{"formula": "BaPbOS", "sg": "R3m", "case": "-1% uniaxial strain along [0001]", "xc": "GGA-PBE", "elastic strain energy [meV/atom]": 0.476, "stress along the uniaxial loading direction (positive for tension) [GPa]": -0.541}
{"formula": "PbCdTe2", "sg": "No. 140", "case": "pressure: 4.5 GPa", "xc": "r²SCAN", "V/N [Å^3/atom]": 28.0}